First-principles data

At the r2SCAN+U+rVV10 level, orthorhombic FePCl8 in #57 shows a volumetric mass density of 2.22 g/cc and a decomposition energy (negative if stable) of -32 meV/atom. At the r2SCAN level, cubic Tl3NbTe4 in #217 shows a volumetric mass density of 6.84 g/cc, a decomposition energy (negative if stable) of 0 meV/atom and a cohesive energy of 3.14 eV per atom.